Within HSE06, smithsonite (ZnCO3) (R-3c) is found to have a theoretical smallest direct band-gap energy Eg,dir of 6.82 eV.
Within HSE06, BeCO3 (I41/acd) is found to have a theoretical smallest direct band-gap energy Eg,dir of 8.03 eV.
Sn2Rb4Te7 (C2/c) was studied in HSE06, where its theoretical smallest direct band-gap energy Eg,dir equals 1.84 eV.
Within HSE06, ScBiO4 (P2/c) is found to have a theoretical smallest direct band-gap energy Eg,dir of 2.61 eV.
Sr4Ca6O26P6 (P3) was studied in HSE06, where its theoretical smallest direct band-gap energy Eg,dir equals 4.69 eV and its theoretical band gap with SOC equals 4.68 eV.
Al2BiS4 (P4/nnc) was studied in HSE06, where its theoretical smallest direct band-gap energy Eg,dir equals 3.50 eV and its theoretical band gap with SOC equals 2.37 eV.
Ag3Ge2Si3P6 (I-43m) was studied in r2SCAN, where its theoretical smallest direct band-gap energy Eg,dir equals 0.73 eV.
Li2WO4·H2O (Pna21) was studied in HSE06, where its theoretical smallest direct band-gap energy Eg,dir equals 6.70 eV and its theoretical band gap with SOC equals 6.63 eV.
Within HSE06, V3In2Cl8 (C2/m) is found to have a theoretical smallest direct band-gap energy Eg,dir of 3.17 eV.
AlZn2AgTeS3 (Pmn21) was studied in HSE06, where its theoretical smallest direct band-gap energy Eg,dir equals 3.06 eV and its theoretical band gap with SOC equals 2.79 eV.
SnIr2Te2S (Pm) was studied in HSE06, where its theoretical smallest direct band-gap energy Eg,dir equals 1.20 eV.
Within HSE06, Si12C11 (C222) is found to have a theoretical smallest direct band-gap energy Eg,dir of 2.37 eV.
InBaAsTe (P21/c) was studied in HSE06, where its theoretical smallest direct band-gap energy Eg,dir equals 1.08 eV and its theoretical band gap with SOC equals 0.85 eV.
Within HSE06, Bi2O3 (Pa-3) is found to have a theoretical smallest direct band-gap energy Eg,dir of 3.64 eV. When Bi2O3 (β, tetragonal, P-421c) is measured, the band gap is 2.58 eV.
NbRbO2 (P63/mmc) was studied in HSE06, where its theoretical smallest direct band-gap energy Eg,dir equals 2.18 eV and its theoretical band gap with SOC equals 1.46 eV.
Within HSE06, GeS2 (P21/c) is found to have a theoretical smallest direct band-gap energy Eg,dir of 3.52 eV, a theoretical band gap with SOC of 3.52 eV, a calculated density of 2.42 g cm⁻³ and an E_hull (compound itself excluded from the hull) of -127 meV per atom. In the lab, GeS2 (orthorhombic, Fdd2) shows a density of 2.94 g/cm³ (287 K). In the lab, GeS2 (phase not stated) shows a band gap of 3.4 eV.
Within r2SCAN, Mg6SiO8 (Fm-3m) is found to have a theoretical smallest direct band-gap energy Eg,dir of 5.88 eV.
RhAuS2 (R3m) was studied in HSE06, where its theoretical smallest direct band-gap energy Eg,dir equals 1.49 eV and its theoretical band gap with SOC equals 1.14 eV.
Be7C2N2 (Fd-3m) was studied in HSE06, where its theoretical smallest direct band-gap energy Eg,dir equals 2.31 eV.
Li3Ba3CuZnGe2SiS12 (P1) was studied in HSE06, where its theoretical smallest direct band-gap energy Eg,dir equals 3.56 eV.
VP2O7 (C2/c) was studied in HSE06, where its theoretical smallest direct band-gap energy Eg,dir equals 4.29 eV.
Within HSE06, KBa2PCl2 (P63mc) is found to have a theoretical smallest direct band-gap energy Eg,dir of 2.13 eV and a theoretical band gap with SOC of 2.12 eV.
Mg4As2Te (P63/mmc) was studied in HSE06, where its theoretical smallest direct band-gap energy Eg,dir equals 1.98 eV.
AlLiSi2C3 (Cmc21) was studied in HSE06, where its theoretical smallest direct band-gap energy Eg,dir equals 3.19 eV.